Simulation summary

ThCr2Si2-type BaRh2As2 by r2SCAN meta-GGA → calculated band gap Eg 0.00 eV
rhombohedral B1 Se1 (R-3m), under 1 GPa by PBEsol+D3 → calculated band gap Eg 1.60 eV
MgZr2Pt4Zn (R3m), R3m order with 50% unlike pairs by GGA-PBEsol → calculated band gap Eg 0.00 eV
orthorhombic As4 Ga2 Mg1 Si1 (Aem2) by evGW0@r2SCAN → calculated band gap Eg 1.17 eV
orthorhombic Ag1 Ba1 Ga2 Pb1 (Imm2) by WC → calculated band gap Eg 0.00 eV
orthorhombic O9 Pb3 Ru1 Ti1 Zr1 (Amm2), under biaxial strain of +1.2% in the (100) plane by HSE06 hybrid DFT → calculated band gap Eg 0.00 eV
tetragonal Pd1 Sc2 Zr1 (P4/mmm) by HSE06 hybrid DFT → calculated band gap Eg 0.00 eV
orthorhombic Hf2 S2 Se1 Te1 (Imm2) by HSE06 hybrid DFT (remark: doubtful) → calculated band gap Eg 0.23 eV